First-principles data

1. InGaZnO4 in the amorphous phase, Zn atom (bonded to 4 O; 3.81 Å from the defect) at interstitial H (charge -1; as a hydroxyl; nearest metals Zn at 2.2 Å, Zn at 2.3 Å, Ga at 2.4 Å, In at 2.7 Å and In at 3.0 Å): r2SCAN (remark: such values missed their lab check; a learned potential made the glass; it may ionize in a larger cell; metals trap two of the electrons, and in HSE06 such forms are almost never as stable as charge +1; includes a lasting rearrangement of the glass) ⁶⁷Zn quadrupolar coupling constant C_Q -20.3 MHz, electric-field-gradient (EFG) asymmetry η 0.27